Computed values

## Cd1 S1 Sn1 Te1 (space group Pmm2, No. 25)
PBEsol results
energy of formation: -0.35 eV per atom

## zirconium molybdenum silicide (ZrMoSi₂) (space group Pmm2, No. 25)
PET-OMAD-S (machine-learned potential) results
energy of formation: -0.43 eV per atom

## hafnium tin platinum sulfide (HfSnPtS₆) (space group P3m1, No. 156)
r2SCAN results
remark: doubtful: it includes the strain energy of another functional's geometry
energy of formation: -0.93 eV per atom

## W3Ag (space group Immm)
LDA results
remark: doubtful: it includes the strain energy of another functional's geometry
energy of formation: 0.54 eV per atom

## Cd1 Hg2 S3 Te1 Zn1 (space group Cm, No. 8)
r2SCAN results
energy of formation: -0.45 eV per atom

## Ti3Pt (space group P63/mmc)
r2SCAN results
energy of formation: -0.53 eV per atom

## Mo₂RhAl intermetallic (space group P4/mmm, No. 123)
vdW-DF2 results
energy of formation: -0.26 eV per atom

## hafnium titanium carbide (Hf₂TiC₃) (space group I4/mmm, No. 139)
r2SCAN+rVV10 results
remark: doubtful: it includes the strain energy of another functional's geometry
energy of formation: -1.10 eV per atom